We ran r2SCAN meta-GGA on Th2SiGeSe2 (Immm) (remark: doubtful: the cell and its end members may not have kept one structure) and found that its ΔE_mix vs. I4/mmm ThSiSe and I4/mmm ThGeSe is 2.630 meV per atom.